DFT results

crystal & symmetry & system & method & result & measured \\
\hline
CoMoTe$_4$ & P6$_3$/mmc & - & phonons alone in r²SCAN, at 300 K & electron mean free path λ at room temperature (r2SCAN) 2.0 nm & - \\
TiZn$_2$In & P4/mmm & - & DFT (r2SCAN) & incompressibility 104 GPa & - \\
Gd$_6$WO$_{12}$ & R-3 & - & DFT (r2SCAN) & density 8.18 g/cm³; energy above the lowest-energy combination of other phases -23 meV/atom; cohesive energy E$_c$ 6.99 eV atom⁻¹ & - \\
SnSb$_4$As$_3$(0001) & P-3m1 & - & DFT (r2SCAN) & surface energy per unit area 0.1 J m⁻² & - \\
NaMn$_2$Te$_3$ & C2/m & - & DFT (r2SCAN) & density 4.48 g/cm³; energy above the lowest-energy combination of other phases 60 meV/atom; cohesive energy E$_c$ 3.04 eV atom⁻¹ & - \\
Y$_2$TeS$_2$ & P-3m1 & - & DFT (r2SCAN) & density 4.61 g/cm³; energy above the lowest-energy combination of other phases 23 meV/atom; cohesive energy E$_c$ 5.43 eV atom⁻¹ & - \\
In$_4$S$_3$ & C2/m & temperature: 900, bands: hse06, carriers: holes, doping: 19 & phonons at Γ and the response to a field (r²SCAN) & static dielectric constant ε$_s$ (AMSET input) 15.6; effective polar optical phonon energy 15 meV & - \\
Ga$_7$AlSb$_4$As$_4$ & P-42m & - & r²SCAN+rVV10 & incompressibility 64 GPa & - \\
ordered Ge$_{0.5}$Si$_{0.5}$O$_2$ & I-4 & - & hybrid DFT (HSE06) & calculated E$_g$ (direct) 6.83 eV; calculated E$_g$ (with SOC) 6.78 eV; density 2.91 g/cm³; energy above the lowest-energy combination of other phases 15 meV/atom & - \\
SrCN2 & Pnnm & - & DFT (r2SCAN) & density 3.15 g/cm³; energy above the lowest-energy combination of other phases -416 meV/atom; cohesive energy E$_c$ 5.72 eV atom⁻¹ & - \\
ZnBeSe2 & I-42d & - & r²SCAN+rVV10 & magnetic moment per atom 0.0 μB per atom & - \\
Pd2Pt & Immm & (001) surface & r²SCAN+rVV10 & surface energy per unit area 2.1 J m⁻² & - \\
Ag$_2$TeO$_3$ & P2$_1$/c & - & DFT (r2SCAN) & calculated band gap E$_g$ 2.0 eV & - \\
BiV3O9 & C2/c & - & r²SCAN+rVV10 & V/N 18 Å^3/atom & - \\
Zn$_8$Si$_{18}$O$_{41}$(BO$_3$)$_2$ & P1 & - & hybrid DFT (HSE06) & calculated band gap E$_g$ 5.3 eV & - \\
NaVN$_2$ & I-42d & - & HSEsol & V/N 13 Å^3/atom & - \\
ordered InSb$_{0.5}$P$_{0.5}$ & I-42d & - & strained cells' stresses (r²SCAN+rVV10) & input longitudinal modulus for the AMSET calculation 94 GPa & - \\
ordered Zr$_{0.75}$Ti$_{0.25}$N & P-6m2 & - & DFT-PBEsol & density 6.99 g/cm³; energy above the lowest-energy combination of other phases 58 meV/atom; density of states at the Fermi level 0.11 per eV per atom & - \\
Ti$_2$NbCd$_3$ & Amm2 & - & DFT (r2SCAN) & V/N 19 Å^3/atom & - \\
Sm$_3$ThP$_4$ & Cmmm & - & DFT (r2SCAN) & shear elastic modulus 62 GPa; Young's modulus of elasticity 152 GPa & - \\
ordered Ta$_{0.5}$Nb$_{0.5}$As(105) & Imm2 & - & r²SCAN+rVV10 & surface energy per unit area 2.3 J m⁻² & - \\
Ga$_2$O$_3$ & Ia-3 & - & DFT (r2SCAN) & density 6.27 g/cm³; energy above the lowest-energy combination of other phases 34 meV/atom; cohesive energy E$_c$ 4.89 eV atom⁻¹ & Ga2O3 (C2/m): cohesive energy 4.94 eV per atom (heats of formation); Ga2O3 (α, R-3c): density 6.48 g/cm³ (293 K) \\
Rb$_2$BaPdV$_2$O$_8$ & P-1 & - & r²SCAN+rVV10 & density 4.74 g/cm³; energy above the lowest-energy combination of other phases 34 meV/atom; cohesive energy E$_c$ 5.34 eV atom⁻¹ & - \\
LiMg2NTe & P4/mmm & - & DFT (r2SCAN) & shear elastic modulus 58 GPa; Young's modulus of elasticity 138 GPa & - \\
MgVO$_2$ & P4/mmm & - & r²SCAN+U & shear elastic modulus 112 GPa; Young's modulus of elasticity 277 GPa & - \\
B2AsP & Pna21 & - & DFT (r2SCAN) & V/N 13 Å^3/atom & - \\
Ta$_2$N(310) & P4$_2$/mnm & - & DFT (r2SCAN) & work function φ 4.4 eV & - \\
CuPd3O4 & Pmna & - & Slack's formula on r²SCAN+rVV10's elastic constants & lattice thermal conductivity at room temperature from the Slack model 0.9 W/(m K) & - \\
Mg$_5$Zn$_2$Se$_7$ & P3m1 & - & r²SCAN with independent particles and G0W0's gap & ion-clamped dielectric constant within the independent-particle approximation (IPA) 5.70; theoretical maximum solar cell efficiency for a film 500 nm thick 11.1 %; α(589 nm) 0.72 per μm & - \\
SrGa4Al8O19 & P63/mmc & - & DFT (r2SCAN) & V/N 10 Å^3/atom & - \\
Zr$_6$ReTe$_2$ & P-62m & - & r²SCAN+rVV10 & magnetic moment per atom 0.0 μB per atom & - \\
La$_3$Ni$_2$B$_2$N$_3$ & I4/mmm & - & DFT (r2SCAN) & shear elastic modulus 72 GPa; Young's modulus of elasticity 187 GPa & - \\